Calculated properties

α-quartz SiO2(0001) with 9.7 geminal silanols per nm², etch step (*O)2SiF2 + CH2F2(g) → (*O)SiF3 + *OCH2F (CH2F2 breaking the Si-O back bond), 1.44 nm² cell; r2SCAN+rVV10 (remark: charges from the smooth valence density); Bader charge of the reacting O atom at the transition state: -1.51 e; Bader charge of the reacting Si atom at the transition state: 3.29 e; Bader charge of the reacting C atom at the transition state: 0.75 e; Bader charge of the reacting F atom at the transition state: -0.83 e